When Zn on Ga's site at the Ga core of the perfect 60° dislocation in gallium(III) arsenide (space group F-43m, No. 216) (Burgers vector 1/2⟨110⟩, line along ⟨110⟩, glide plane (111), core structure: glide set, with a 5/7 ring and a single period, one defect per 16.0 Å of line) is calculated with r2SCAN, the Zn nearest-neighbour distance at the dislocation core (q = -1) is 2.45 angstrom, the Löwdin Q(Zn), core site, charge state -1 is 1.22 e, the core-centre distance of the minimum-energy site, charge -1 is 3.1 angstrom and the excess Voronoi volume, in the undecorated dislocation core, of the lowest-energy site for defect charge -1 is 8.7 %.